Calculated properties

r2SCAN meta-GGA predicts that rhombohedral Ti5Ga2C3 (space group R-3m) (remark: metallic, and in good metals electrons carry most of the heat) has a B/G ratio of 1.26, a longitudinal elastic wave velocity (vl) of 7.93 km/s, a shear sound velocity of 4.92 km/s, a Debye velocity of 5.43 km/s, a θD of 688 K and a minimal lattice thermal conductivity (k_min) of 1.8 W/m-K.
r2SCAN+rVV10 predicts that monoclinic PdMo6Te6 (space group C2) has a theoretical bandgap of 0.00 eV.
r2SCAN+rVV10 predicts that monoclinic CuZn(OH)3Cl (space group P21/m) has a rate of change of the band gap with pressure of 4.6 meV/GPa, a theoretical bandgap volume deformation potential αV of -0.20 eV, a theoretical volume deformation potential of the minimum direct band gap of -0.40 eV, a d ln M/d ln V of 0.05 and a bulk modulus under hydrostatic loading of 42.5 GPa.
r2SCAN meta-GGA gives orthorhombic W5RhIr6 (space group Immm) an Im ε_inter at ħω = 3 eV of 27 and an Im ε_inter at ħω = 5 eV of 13.
r2SCAN meta-GGA gives orthorhombic Y2PtAg3 (space group Pmm2) an absorption cross section per unit volume of a small sphere in water from 400 to 700 nm of 30 μm²/μm³ and an absorption cross section per unit volume of a small sphere in water from 700 to 1350 nm of 4.7 μm²/μm³.
r2SCAN meta-GGA predicts that rhombohedral La2Ni15Al2 (space group R-3m) has a cell volume per atom of 13.1 Å³/atom.
r2SCAN meta-GGA predicts that rhombohedral Sr6Rh5O15 (space group R32) has a ΔE to next VB (same spin) of 0.12 eV.
r2SCAN shifted to the HSE06 gap gives hexagonal MgAs2O6 (space group P63/mcm) a direct absorption onset at α = 1 μm⁻¹ of 5.56 eV, a theoretical energy difference ΔE (absorption onset minus band gap) of 0.42 eV, a direct absorption onset at α = 10 μm⁻¹ of 6.28 eV, a coefficient of direct absorption for 589 nm light of 0.00 per μm and an ideal PCE at 0.5 μm absorber thickness (direct transitions only) of 0.0 %.